Calculated properties

tetragonal Na<sub>2</sub>CuTaS<sub>4</sub> (#121) was studied in r2SCAN meta-GGA, where its density equals 4.30 g/cm^3, its formation energy with respect to competing phases equals 71 meV atom⁻¹ and its cohesive energy equals 4.30 eV per atom. Within r²SCAN+rVV10, tetragonal ThBiPo (#139) is found to have a density of 11.09 g/cm^3, a formation energy with respect to competing phases of 21 meV atom⁻¹, a cohesive energy of 4.66 eV per atom and a D(E<sub>F</sub>) of 0.40 per eV per atom. BaSr4Au2O8 (I4/mmm) was studied in r2SCAN meta-GGA, where its density equals 7.16 g/cm^3, its formation energy with respect to competing phases equals -7 meV atom⁻¹ and its cohesive energy equals 4.78 eV per atom. Within r2SCAN meta-GGA, hexagonal Sr<sub>2</sub>CuBeSi<sub>2</sub> (#187) is found to have a density of 3.80 g/cm^3, a formation energy with respect to competing phases of 67 meV atom⁻¹ and a D(E<sub>F</sub>) of 0.25 per eV per atom. Within r²SCAN+rVV10, Cs3Au3Bi2 (R-3m) is found to have a density of 7.95 g/cm^3 and a cohesive energy of 2.81 eV per atom. rhombohedral LuAlF<sub>6</sub> (#148) was studied in r2SCAN meta-GGA, where its density equals 4.64 g/cm^3, its formation energy with respect to competing phases equals 29 meV atom⁻¹ and its cohesive energy equals 5.75 eV per atom. Within r2SCAN meta-GGA, tetragonal Sr<sub>2</sub>MgMoN<sub>4</sub> (#82) is found to have a density of 4.59 g/cm^3, a formation energy with respect to competing phases of 79 meV atom⁻¹ and a cohesive energy of 4.76 eV per atom. tetragonal AcCuSi<sub>3</sub> (#107) was studied in DFT (PBEsol), where its density equals 6.83 g/cm^3 and its D(E<sub>F</sub>) equals 0.39 per eV per atom. Within r2SCAN meta-GGA, trigonal Li<sub>4</sub>Si (#164) is found to have a density of 0.97 g/cm^3, a formation energy with respect to competing phases of 214 meV atom⁻¹, a cohesive energy of 2.22 eV per atom and a D(E<sub>F</sub>) of 0.24 per eV per atom. Within r2SCAN meta-GGA, hexagonal YBi (yttrium bismuthide) (#194) is found to have a density of 7.70 g/cm^3, a formation energy with respect to competing phases of 28 meV atom⁻¹ and a D(E<sub>F</sub>) of 0.11 per eV per atom. tetragonal KAcThTe<sub>4</sub>S<sub>2</sub> (#107) was studied in r²SCAN+rVV10, where its density equals 6.44 g/cm^3, its formation energy with respect to competing phases equals 167 meV atom⁻¹, its cohesive energy equals 4.44 eV per atom and its D(E<sub>F</sub>) equals 0.29 per eV per atom. Within r2SCAN meta-GGA, trigonal PtZn<sub>4</sub>Tl<sub>6</sub>S<sub>4</sub> (#156) is found to have a density of 8.37 g/cm^3, a formation energy with respect to competing phases of 128 meV atom⁻¹, a cohesive energy of 2.83 eV per atom and a D(E<sub>F</sub>) of 0.25 per eV per atom. Within r²SCAN+rVV10, ZrSnO3 (Pnma) is found to have a density of 5.99 g/cm^3, a formation energy with respect to competing phases of 206 meV atom⁻¹ and a cohesive energy of 6.26 eV per atom. Within r²SCAN+rVV10, hexagonal CaAgP (#194) is found to have a density of 4.83 g/cm^3, a formation energy with respect to competing phases of 31 meV atom⁻¹ and a cohesive energy of 3.83 eV per atom. Within r2SCAN meta-GGA, rhombohedral MnFe<sub>4</sub>CoSi<sub>2</sub> (#160) is found to have a density of 7.37 g/cm^3, a formation energy with respect to competing phases of 55 meV atom⁻¹, a cohesive energy of 4.74 eV per atom and a D(E<sub>F</sub>) of 0.56 per eV per atom. Within r²SCAN+rVV10, triclinic ZrTeI (#2) is found to have a density of 5.80 g/cm^3, a cohesive energy of 4.36 eV per atom and a D(E<sub>F</sub>) of 0.23 per eV per atom.